{"compound": "In2Ga5P7", "space_group": "I-4m2", "method": "PBEsol", "hole mass (harmonic mean over directions) [m_e]": 0.194, "shear modulus (Hill average) [GPa]": 45.12, "Young's modulus (Hill average) [GPa]": 113.7, "elastic constant C11 [GPa]": 147.1, "elastic constant C12 [GPa]": 30.21}
{"compound": "CuCo2Ni2", "space_group": "C2/m", "method": "PBEsol", "density of states within about 0.4 eV of the Fermi level [states/eV per atom]": 1.070, "spin polarisation near the Fermi level [%]": -54.06, "highest zone-centre vibration of the computed cell [cm⁻¹]": 297.7, "largest spin moment on one atom [μB]": 1.651}
{"compound": "Fe2Co3Ge", "space_group": "P-3m1, No. 164", "system": "uniaxial [0001] strain of -2%", "method": "r2SCAN+rVV10", "density of states within about 0.2 eV of the Fermi level [states/eV per atom]": 0.252, "spin polarisation near the Fermi level [%]": 15.65, "largest spin moment on one atom [μB]": 3.131, "energy relative to the unstrained cell [meV/atom]": 5.561, "uniaxial stress, positive in tension [GPa]": -7.825}
{"compound": "NbW3S2Se6", "space_group": "P3m1, No. 156", "method": "GFN1-xTB (tight binding)", "volume [Å³ per atom]": 18}
{"compound": "Ta3Mo5", "space_group": "P4/mmm, No. 123", "method": "PBEsol", "formation energy [eV per atom]": -0.2}
{"compound": "Hf2ZrMoC4", "space_group": "Pmmm, No. 47", "method": "BEEF-vdW", "volume [Å³ per atom]": 12}
{"compound": "L10 FePt", "method": "SevenNet-0 (machine-learned potential)", "lowest optical phonon at the zone centre (negative if imaginary) [cm⁻¹]": 98.21}
{"compound": "CuAlS2", "space_group": "P-4m2", "method": "PBEsol", "bulk modulus [GPa]": 92, "expt.": "CuAlS2 (chalcopyrite, I-42d): bulk modulus 94 GPa"}